## B in place of one Ti atom 1.3 Å below the Si-terminated C49-TiSi2(021) surface, axes a < c < b, B relaxes off the site
r2SCAN+rVV10 on rescaled rev-vdW-DF2 geometries results
remark: the same calculation in rev-vdW-DF2 missed its lab check on pure metals; the real surface would probably be partly covered by its own adatoms; a host atom moved far off its site; metastable, as a structure with a displaced host atom lies lower; reference state: a host atom moved far off its site
ΔE_seg (this site minus the equivalent site at 4.5 Å depth): -0.82 eV

## WSi2 [I4/mmm], W-site Fe at a (110) planar stacking fault (SF), one half-crystal displaced by 1/4[1-11] relative to the other
r2SCAN results
remark: not checked against measurements
E_seg at the site nearest the fault plane, negative for binding: 0.272 eV
ΔE_seg (most favorable site near the fault, negative = segregation favored): -0.139 eV

## InP [F-43m], Si on P's site at the coherent twin boundary on (111), a rotation twin, charge -1
HSE06 on r2SCAN geometries (VASP) results
remark: not checked against measurements; uncertain by about 0.005 eV from the potential step across the fault
dopant segregation energy at the site closest to the fault plane, taken from the side of the polar fault with the lower dopant energy, negative values meaning segregation is favored: 0.022 eV
dopant segregation energy at the most favorable site near the fault, taken from the side of the polar fault with the lower dopant energy, negative values meaning segregation is favored: 0.005 eV

## ZnO [P63mc], substitutional Be on the Zn site at the (11-20) prismatic stacking fault, R = 1/2[1-101], q = 0
PBEsol on r2SCAN geometries results
remark: not checked against measurements
E_seg at the site nearest the fault plane, negative for binding: 0.042 eV
ΔE_seg (most favorable site near the fault, negative = segregation favored): -0.091 eV

## Mo [Im-3m], magnesium on a molybdenum site at a coherent twin boundary (CTB) on (112)
RPBE on r2SCAN geometries results
remark: not checked against measurements
E_seg at the site nearest the fault plane, negative for binding: 0.029 eV
ΔE_seg (most favorable site near the fault, negative = segregation favored): -0.002 eV

## Hf_Si defect in the topmost plane of the Si-terminated (011) surface of IrSi, b < a < c setting
RPBE on rescaled rev-vdW-DF2 geometries results
remark: the same calculation in rev-vdW-DF2 missed its lab check on pure metals; reference state: a whole plane shifted sideways, so it may depend on the slab's size
ΔE_seg (this site minus the equivalent site at 4.5 Å depth): -0.29 eV

## GaN [P63mc], Ge on Ga's site at the I1 stacking fault on (0001), charge +1
HSE06 on r2SCAN geometries results
remark: not checked against measurements
dopant segregation energy at the site closest to the fault plane, taken from the side of the polar fault with the lower dopant energy, negative values meaning segregation is favored: 0.009 eV
dopant segregation energy at the most favorable site near the fault, taken from the side of the polar fault with the lower dopant energy, negative values meaning segregation is favored: -0.004 eV

## InAs [F-43m], Al substituting for In at the (110) antiphase boundary, after a lateral shift from the ideal structure, charge state 0
r2SCAN results
remark: not checked against measurements; the reference site may not be converged
E_seg at the site nearest the fault plane, negative for binding: 0.201 eV
ΔE_seg (most favorable site near the fault, negative = segregation favored): 0.059 eV